Computed values

HISS predicts that Ti3In (Fmmm) has a calculated energy gap of 0.00 eV. DFT-PBEsol predicts that orthorhombic LaZrNO2 (I212121, No. 24) has a largest normal-mode wavenumber at the simulation cell's Brillouin-zone center of 805.2 cm-1.